CH3NH2 adsorbed on the nitrogen-terminated (10-11) face of epsilon-phase TaN by rev-vdW-DF2 => shortest bond from adsorbate N to surface Ta 2.28 Å, C-H bond length within the adsorbate 1.10 Å, C-N bond length within the adsorbate 1.49 Å, N-H bond length within the adsorbate 1.03 Å
NH3 adsorbed on the bare (110) facet of Ta, intact molecule, surface coverage 0.81 nm^-2 by r²SCAN+rVV10 => shortest bond from adsorbate N to surface Ta 2.29 Å, largest change in N-H bond length on adsorption 0.004 Å
NH3 adsorbed on Si-terminated TaSi2(10-12) by rev-vdW-DF2 => shortest bond from adsorbate N to surface Ta 2.37 Å, longest N-H bond length within the adsorbate 1.03 Å